Crystal & Space group & System & Method & Remark & Result \\
\hline
Sr3Bi2 & P-3m1 & (11-20) surface, 8.4 Å film & HSEsol & - & calculated band gap 0.53 eV \\
AsBrCdHg & #51 & freestanding sheet, 1L & r2SCAN+D3(BJ) & - & E_form -0.42 eV per atom \\
W2RuPt & I4/mmm & - & PBEsol & - & elastic Debye temperature θD 417.6 K \\
tetragonal potassium borohydride & - & (001) surface, d_slab = 13.0 Å & LDA & - & ionisation energy 6.68 eV \\
PtRh2Ru & #99 & (110) surface, d_slab = 5.7 Å & PBEsol & - & work function φ 5.19 eV \\
YNi2Zn4 & - & (100) film, about 10 Å thick (on the ordered crystal's own axes), with Hg for the outermost Zn & r2SCAN & - & work function φ 4.37 eV \\
Al2TeSe4 & I4/m & (100) surface, 11.2 Å film & LDA & - & electron affinity (EA) 4.98 eV \\
silver(II) fluoride (AgF2) & #140 & (101) surface, d_slab = 11.1 Å & r2SCAN & doubtful: the cells may differ in a second way, such as a distortion that only some of them made, so their differences needn't come from the stated change & E_surf 0.49 J/m^2 \\